First-principles data

Within PBEsol+DMFT, Ti4CO5 (P-1) is found to have a largest long-lived d-shell local moment in the paramagnetic state of 0.112 μB and a largest unscreened (instantaneous) d-shell local moment of 1.390 μB.
Within DFT (PBEsol), Pb2Si2GeC3 (Amm2, no. 38) is found to have a D(E) averaged from about 0.4 eV below to about 0.4 eV above E_F of 0.305 states/eV per atom.
the double perovskite Sr2CoWO6(100) surface (I4/m, no. 87) (11.0 Å film) was studied in HISS (remark: not the ground state; doubtful: this k-mesh is coarse for a metal), where its conduction band minimum below the vacuum level equals 3.26 eV.
Within HSE06 hybrid DFT, neutral Al on the In site (AlIn) in Zr6InAl (Pm-3, no. 200) (32-atom cell, from the pure elements) (remark: doubtful: it includes the strain energy of another functional's geometry) is found to have a formation energy E_f of 0.07 eV.
A freestanding sheet of PbMnBr4 (P2/m, no. 10) (1 layer) was studied in DFT-LDA, where its valence band maximum below the vacuum level equals 6.19 eV.
A sheet of CoCl3 (P-31m) (4 layers) was studied in HISS, where its calculated direct band gap equals 4.004 eV.
Within rev-vdW-DF2, Pb substituting for In (PbIn) in La4InTe3 (I4/mmm, no. 139) (1 in 4) is found to have a D(E) averaged from about 0.4 eV below to about 0.4 eV above E_F of 0.440 states/eV per atom.
Within HSE06 hybrid DFT, a (110) thin film of LaYRhCu (about 10 Å thick, with Sc for the outermost La) is found to have a vacuum work function of 3.07 eV.
Within DFT (PBEsol), Ca3Zn2Cd2 (Immm) is found to have an atomic volume of 25.1 Å3/atom.
Hf4TiC2N3 (Immm) was studied in r2SCAN meta-GGA, where its lattice parameter a equals 3.203 Å, its lattice parameter b equals 4.530 Å and its unit-cell edge length c equals 15.98 Å.
hexagonal CrSi2 was studied in TM, where its calculated widest band gap in the vicinity of the Fermi level equals 0.475 eV and its calculated highest occupied to lowest unoccupied eigenvalue gap equals 0.475 eV. As measured, it has a band gap of 0.3 eV (approximate value).
NbPd2 (I4/mmm, no. 139) was studied in r2SCAN meta-GGA, where its D(E) averaged from about 0.2 eV below to about 0.2 eV above E_F equals 0.619 states/eV per atom and its mean Fermi velocity ⟨v_F⟩ equals 3.648 10⁵ m/s.
A neutral Al vacancy (site 3 of 3) in Sr2MgAg3Al4 (P-4m2) (30-atom cell, from the pure elements) was studied in vdW-DF-C09 (remark: doubtful: it includes the strain energy of another functional's geometry), where its formation energy E_f equals 0.41 eV.
Within r2SCAN meta-GGA, Sc substituting for Ti (ScTi) in Ca4TiN4 (P-1, no. 2) (1 in 4) is found to have a lattice parameter a of 6.003 Å, a lattice parameter b of 6.008 Å, a unit-cell edge length c of 9.091 Å, an average distance from the impurity site to the 4 nearest atoms of 2.097 Å and a volumetric strain based on volume per atom of 1.915 %.
Within BLYP, the (10-10) surface of Ti6BP2 (P-62m) (11.3 Å film) (remark: doubtful: it includes the strain energy of another functional's geometry) is found to have a surface energy γ of 1.84 J/m^2.
the Ag3AsS4(100) surface (Pmn2_1, no. 31) (11.6 Å film) was studied in HSE06 hybrid DFT, where its calculated bandgap energy equals 2.28 eV.